Simulation summary

Ca2Nb2O6F (space group Fd-3m) was studied in DFT (PBEsol), where its density equals 4.62 g/cm³, its energy above competing phases equals 79 meV/atom and its states at Fermi level equals 0.55 per eV per atom.

Within DFT (r2SCAN), Ba9TiTa8O27 (space group P4/mmm) is found to have a formation energy of -3.19 eV/atom.

chalcopyrite copper aluminum disulfide (space group I-42d) was studied in r2SCAN+rVV10, where its bulk modulus equals 91 GPa. Experiment gives CuAlS2 (I-42d) a bulk modulus of 94 GPa (chalcopyrite).

BaV3(PO4)2F2 (space group C2) was studied in r2SCAN+U, where its volume equals 12.6 Å³/atom.